Computed values

1. amorphous InGaZnO4 (cooled at 3 K/ps), Zn atom (bonded to 4 O; 2.89 Å from the defect) at interstitial H (charge +1; as a hydroxyl; nearest metals Ga at 2.5 Å, Ga at 2.6 Å, In at 2.6 Å, In at 2.7 Å and In at 2.7 Å): HSE06 on r2SCAN geometries (remark: such values missed their lab check; a learned potential made the glass; the sign means little, as η is near 1) ⁶⁷Zn quadrupole coupling C_Q (eQV_zz/h) -28.9 MHz